Computed values

formula  space group  system  theory  remark  energy of substitution [eV]
RhCr3S6  R-3  Sn substituting for Cr (site 2 of 2), 1 in 9  r²SCAN  doubtful: it includes the strain energy of another functional's geometry  1.99
kesterite Cu2ZnGeS4  I-4  Te substituting for Cu (site 2 of 2), 1 in 8  vdW-DF2  doubtful: it includes the strain energy of another functional's geometry  2.89
Sn2GeSi  Pm  Bi_Sn center (site 4 of 6), site fraction 1/12  r2SCAN+D3(BJ)  -  0.83
Ba5Sb4  P21/c  Ra substituting for Ba (site 1 of 3), 1 in 20  PET-MAD-S 1.6 (machine-learned potential)  -  0.45
Zr5Pb3  P6_3/mcm  Sc_Zr center (8-fold site), site fraction 1/20  r²SCAN  -  -0.19
perovskite potassium trifluoronickelate  Pm-3m  Tl_K center, site fraction 1/6  r²SCAN  -  2.51
hexagonal Mn3Sn  -  Au_Sn center, site fraction 1/6  r²SCAN  -  -0.25
Nb2Mo2S5Se3  P1  P_Se center (site 1 of 3), site fraction 1/6  HSE06+D3(BJ)  doubtful: the cells may differ in a second way, such as a distortion that only some of them made, so their differences needn't come from the stated change  1.48
pseudobrookite-type dialuminium titanium pentaoxide  -  Zn_Ti center, site fraction 1/6  SevenNet-0+D3(BJ) (machine-learned potential)  -  7.76
CaLa2ThN4  I4/mmm  Lu_Th center, site fraction 1/4  PET-OMat-S (machine-learned potential)  -  1.14
NaLi2InF6  R3  Mg substituting for Li (site 1 of 2), 1 in 8  HSE  -  1.00
Sr2Ni3AuSb4  C222  Si_Sb center (site 1 of 3), site fraction 1/12  MS-B86bl  doubtful: it includes the strain energy of another functional's geometry  0.40